First-principles data

According to ωB97M(2)//PBE0-D3(BJ), the gas-phase reaction SnCl3(OiPr) → SnCl3 + OiPr (remark: not checked against measurements) has a bond dissociation enthalpy (BDE) at 298 K of 322.5 kJ/mol.